First-principles data

Formula	Space group	Method	Result
Zr₂Mn₃Si	R3̄m, No. 166	DFT (r2SCAN)	density 6.59 g/cm³; formation energy with respect to competing phases 76 meV atom⁻¹; E_coh 4.68 eV per atom; Fermi-level density of states 0.71 per eV per atom
RbFeCrSe2	I-4m2	DFT (r2SCAN)	mean atomic volume 24.0 Å³ per atom
CsNi₂PdS₄	Cmmm, No. 65	DFT-PBE	computed bandgap 0.15 eV
magnesium hydrogen sulfate (Mg(HSO₄)₂)	P2₁/c, No. 14	HSE06+D3	magnetic moment per atom 0.00 μB per atom